First-principles data

Hf₂BN (R3̄m) was studied in r²SCAN, where its theoretical electronic band gap equals 0.0 eV. the gallium aluminum nitride GaAlN₂ (P3m1) was studied in r2SCAN+D4, where its theoretical electronic band gap equals 3.5 eV.